DFT results

monoclinic ZrO₂, La_Zr, charge +2, spin 3/2, about C1 symmetry, nucleus: Zr with 7 O at 2.01 to 2.35 Å, 6.66 Å from the atom with the most spin by HSE06 hybrid DFT (remark: a lower, rearranged state exists; the isotropic part is numerically unsure by about 3 MHz; the isotropic part lacks core polarization) -> isotropic ⁹¹Zr HFCC 5.07 MHz